formula & space group & system & functional & remark & total spin moment per cell [μB] & maximum atom-resolved spin moment [μB] \\
\hline
1:2 ordered perovskite barium magnesium niobate & - & neutral Ba vacancy (site 1 of 2), 30 atoms/cell & r2SCAN & - & 1.998 & 0.371 \\
Sn$_2$SiGeO$_8$ & No. 71 & neutral Sn vacancy, 24 atoms/cell & LAK & doubtful & 4 & 0.606 \\
Ge$_7$Si & No. 156 & Mn on the Si site, 1-in-4 replacement & PBE & doubtful: the moment doesn't fit the electron count, so bands are partly filled on this k-mesh & 3.238 & 3.694 \\
Ba$_2$TiRuO$_6$ & No. 225 & Zr on the Ti site, 1-in-4 replacement & HSE06+D3(BJ) & - & 8 & 1.319 \\